Simulation summary

Formula & Space group & Case & Method & Remark & E_core − E_core(lowest structure in r2SCAN) [eV/Å] \\
\hline
cubic InP & No. 216 & screw-oriented perfect dislocation, Burgers vector 1/2⟨110⟩, line along ⟨110⟩, core structure: shuffle set, in the middle of a six-membered ring, dipole array with cores 20 Å apart & dielectric-dependent r²SCAN hybrid on r²SCAN geometries & the same calculation in r2SCAN missed its lab check; the lowest core is split in two, so its energy depends on the cell & 0.025 \\